Simulation summary

HSE06-D3(BJ)//r2SCAN+rVV10 with a ωB97M-V cluster correction predicts that the etch step (*Si)SiI3 + H2O(g) → *SiH + SiI3(OH)(g) (H2O breaking the last Si-Si back bond) on Si(111) with a single hydrogen atom chemisorbed on each first-layer silicon atom (in-plane cell area of 1.15 nm²) (remark: not checked against measurements) has an adsorption energy E_ads before reaction (negative = exothermic) of -0.19 eV, an overall reaction energy (isolated reactants to isolated products) of -0.29 eV, a ΔE_rxn from isolated reactants to adsorbed products (before desorption) of -0.83 eV and an energy required to desorb the volatile reaction product of 0.53 eV.